Computed values

TiRuTaVO8 (Imm2) by DFT (PBEsol) (remark: doubtful: the cell and its end members may not have kept one structure) -> energy of mixing from Ti2TaVO8 and Ru2TaVO8 in the Imm2 structure 26.81 meV/atom